Crystal & Symmetry & Functional & Result \\
\hline
Ca2 Cu2 Pt1 & Immm, no. 71 & r2SCAN & per-atom electron population of the occupied Pt(5d) states 9.4; barycentre of the filled part of the Pt 5d band referenced to the Fermi energy -3.21 eV; per-atom electron population of the occupied Cu(3d) states 9.8; barycentre of the filled part of the Cu 3d band referenced to the Fermi energy -3.08 eV \\
Pd5 Sn1 Ti1 & P4/mmm, no. 123 & r2SCAN & average net Bader charge per Ti atom 1.60 e; average net Bader charge per Pd atom -0.46 e; average net Bader charge per Sn atom 0.68 e \\
As1 Bi2 Mg4 Rb1 & P4/mmm, no. 123 & r2SCAN+rVV10 & magnitude of the Mg quadrupole coupling constant 7.96 MHz; maximum magnesium nuclear quadrupole resonance (NQR) frequency 2.36 MHz; EFG Vzz (Bi) 18.4 ×10²¹ V/m²; bismuth electric field gradient (EFG) asymmetry parameter 0.00; magnitude of the Bi quadrupole coupling constant 188 MHz; maximum bismuth nuclear quadrupole resonance (NQR) frequency 31.3 MHz \\
CdSn2F6·6H2O & P-1 & r2SCAN+rVV10 & EFG Vzz (Cd) 4.11 ×10²¹ V/m²; cadmium electric field gradient (EFG) asymmetry parameter 0.89; EFG Vzz (Sn) -25.8 ×10²¹ V/m²; tin electric field gradient (EFG) asymmetry parameter 0.10 \\
cubic perovskite SrNiO₃ & - & r2SCAN+U & absorptive part of the interband relative permittivity at 3 eV 4.6; absorptive part of the interband relative permittivity at 5 eV 0.63 \\
Eu1 O4 Re1 & Cmcm, no. 63 & r2SCAN & magnetization M 0.00 Bohr magnetons per atom \\
Co6 Fe1 Pt1 & C2/m, no. 12 & r2SCAN & compression modulus 203 GPa \\
Ca2 Na3 S6 Ta1 & C2/m, no. 12 & r2SCAN & average atomic basin volume of sodium from Bader analysis 9.4 Å3; average atomic basin volume of calcium from Bader analysis 13.0 Å3; average atomic basin volume of tantalum from Bader analysis 12.1 Å3; average atomic basin volume of sulfur from Bader analysis 32.3 Å3 \\
Ba4 O12 Pu3 Zn1 & P1̄, no. 2 & r2SCAN+U & total spin moment (SOC included) 3.83 μB per formula unit \\
As5 Ca2 Cu6 & I4/mmm, no. 139 & r2SCAN & ratio of absorption cross-section to particle volume for a small sphere suspended in water at wavelengths of 400 to 700 nm 14 μm²/μm³; ratio of absorption cross-section to particle volume for a small sphere suspended in water at wavelengths of 700 to 1350 nm 7.3 μm²/μm³ \\
Hg1 O1 Rb2 & Cm, no. 8 & r2SCAN+rVV10 & electron DOS mass mde 2.2 m_0; 300 K effective density of conduction-band states NC 8e+19 cm^-3; energy separation between the two lowest conduction bands 2.26 eV; hole effective mass 1.9 m_0; density of states effective mass of holes 4.5 m_0; hole effective density of states (Nv) at 300 K 2.4e+20 cm^-3 \\
Mo1 Sn1 V2 & P4/mmm, no. 123 & r2SCAN & absolute value of the spin moment μS at the V site (SOC included) 0.40 Bohr magnetons; absolute value of the spin moment μS at the Mo site (SOC included) 0.18 Bohr magnetons; total spin moment (SOC included) 0.63 μB per formula unit \\